Calculated properties

DFT-PBEsol predicts that Mn3NiSi4 (No. 146) has a net magnetic moment of 0.1 μB/atom. vdW-DF-C09 gives CsF6Ir (No. 166) (uniaxial [0001] strain of +0.75%) a net magnetic moment of 0.2 μB/atom.